Calculated properties

1. amorphous InGaZnO4 of low density (5.53 g/cm³), Ga atom (bonded to 5 O; 3.57 Å from the defect) at interstitial H (charge +1; as a hydroxyl; nearest metals In at 2.5 Å, Zn at 2.6 Å, In at 2.6 Å, Zn at 2.7 Å and Ga at 2.9 Å): HSE06 on r2SCAN geometries (remark: such values missed their lab check; a learned potential made the glass; includes a lasting rearrangement of the glass) C_Q(⁷¹Ga) 8.8 MHz